NiPt2Ti (P4/mmm, No. 123) / LDA / formation energy: -0.8 eV per atom
AuCu5 (P-62m, No. 189) / HSE06 / formation energy: 0.0 eV per atom
Al2HfMn3 (P4/mmm, No. 123) / PET-OMat-S (machine-learned potential) (remark: doubtful: it relaxed to a cell whose proportions differ from the given one's by over 8%) / formation energy: -0.2 eV per atom
AlBaOSr2 (P4/mmm, No. 123) / optB86b-vdW / formation energy: -1.3 eV per atom
Ga2HfMgO6 (R3, No. 146) / RPA@r2SCAN / formation energy: -2.8 eV per atom
B2BaSiTe6 (P1, No. 1) / HSE06 / formation energy: -0.3 eV per atom
VAlC2 (P3m1) / RPA@r2SCAN / formation energy: 0.1 eV per atom
CaNiSn3 (I4mm) / HSE06 / formation energy: -0.4 eV per atom
Ti2MoCr (Fm-3m) / PBEsol (remark: not the ground state) / formation energy: 0.0 eV per atom
BiPbSbZn (Cc, No. 9) / HSE06 / formation energy: 0.0 eV per atom
F4La2S2Sr (I4/mmm, No. 139) / r2SCAN+rVV10 / formation energy: -3.8 eV per atom
AsCu2Ge4Sb5 (Cm, No. 8) / r²SCAN / formation energy: 0.1 eV per atom
Ta2W3Ru2 (R-3m) / BEEF-vdW / formation energy: 0.0 eV per atom
CaBi2O6 (P-31m) / r2SCAN+rVV10 (remark: doubtful: it includes the strain energy of another functional's geometry) / formation energy: -1.6 eV per atom
CaF6Ge (R-3m, No. 166) / LDA (remark: doubtful: it includes the strain energy of another functional's geometry) / formation energy: -3.2 eV per atom
TiSnPtSe6 (Cm) / optB86b-vdW (remark: doubtful: it includes the strain energy of another functional's geometry) / formation energy: -0.6 eV per atom
Ba2SiZn (Amm2, No. 38) / r²SCAN / formation energy: -0.3 eV per atom
ordered Cd0.75Hg0.25S (P-43m, No. 215) / AM05 / formation energy: -0.5 eV per atom
TiCu3 (Fm-3m) / HSE06 / formation energy: 0.0 eV per atom
ZnCdAl3GaO8 (P-1) / r2SCAN+D3(BJ) / formation energy: -2.5 eV per atom
Al4AsGaSb4 (R3m, No. 160) / PBEsol / formation energy: -0.1 eV per atom
Al6As4PSb (Pmm2, No. 25) / PET-OMAD-S (machine-learned potential) / formation energy: -0.4 eV per atom
N2Y3 (R-3m, No. 166) / PET-OMat-S (machine-learned potential) / formation energy: -1.4 eV per atom
half-Heusler RuSbTa / r2SCAN+rVV10 / formation energy: -0.5 eV per atom
AlAsGa3PSb2 (Pm, No. 6) / PBEsol / formation energy: -0.2 eV per atom
Cd2S3SeZn2 (Cmm2, No. 35) / LDA / formation energy: -0.7 eV per atom
GaLiSe2 (P-4m2, No. 115) / vdW-DF-C09 / formation energy: -0.9 eV per atom
MgPb4Se2Te3 (R3m, No. 160) / r²SCAN / formation energy: -0.5 eV per atom
Au2MgYZn2 (P-3m1, No. 164) / HSE06 / formation energy: -0.6 eV per atom
Br6Na2PbSr (R3, No. 146) / optB86b-vdW (remark: doubtful: it includes the strain energy of another functional's geometry) / formation energy: -1.8 eV per atom
Mg3ScY2 (P4/mmm, No. 123) / rSCAN (remark: doubtful: it includes the strain energy of another functional's geometry) / formation energy: -0.1 eV per atom
AlGa6O12Sc (R-3, No. 148) / r2SCAN+D3(BJ)-ATM / formation energy: -2.4 eV per atom